DFT results

Compound; Symmetry; Theory; Remark; Total magnetic moment per atom [μB per atom]
Cr2CoGa; P42/mmc; DFT-r2SCAN; -; 0.32
Mn5C2; C2/c; DFT-r2SCAN; -; 0.18
InMo(BO3)2; C2/c; DFT-r2SCAN; -; 0.00
Na4NbO5; C2/c; DFT-r2SCAN; the magnetic order is undecided; 0.10
Ti6IrCu; P-4m2; DFT-r2SCAN; the magnetic order is undecided; 0.00
Co4RhGa8; P4/mmm; DFT-r2SCAN; -; 0.00
YNi2C2; Pmc21; DFT-r2SCAN; -; 0.00
RbIn2; Pm-3m; DFT-r2SCAN; -; 0.00